Ti3WN4 (space group Pm-3m) by r2SCAN → energy of formation -1.44 eV/atom